- CHOH on CO-precovered Ir(111) (7.8 CO/nm²), 1.03 nm² cell: r2SCAN+rVV10//rev-vdW-DF2 (remark: the same calculation in rev-vdW-DF2 missed its lab check on clean surfaces; the layer rearranges into a higher form than its reference, and a lower one may exist) formation energy w.r.t. CH₄(g) + H₂O(g) + H₂(g) 1.50 eV, change in adsorption energy relative to the clean surface (positive = weaker binding) 0.53 eV